{"compound": "ordered Mg0.25Hg0.75Se0.25Te0.75", "space_group": "R3m", "method": "DFT-r2SCAN", "B0 [GPa]": 41}
{"compound": "V2AgScO7", "space_group": "C2", "method": "MS1", "electron band mass [m_e]": 2.05}